[r²SCAN+rVV10] amorphous HfO2 with 6.7 OH per nm², surface Hf atom (bonded to 6 O, and to O of the adsorbate; 3.0 Å below the adsorbate-free surface's top heavy atom) beside intact adsorbed H2O, coverage 0.84 per nm² (remark: one small patch, and a learned potential made the glass): shortest Hf–O bond length = 2.03 Å, maximum Hf–O bond length = 2.38 Å, d(Hf–O_ads) = 2.33 Å